{"formula": "triclinic Ca3Sn2GeTe6", "sg": "P1", "xc": "OFR2", "remark": "doubtful: it includes the strain energy of another functional's geometry", "energy relative to the composition-weighted average of CaGeTe2 and CaSnTe2 in their Pm forms [meV atom⁻¹]": 1.405}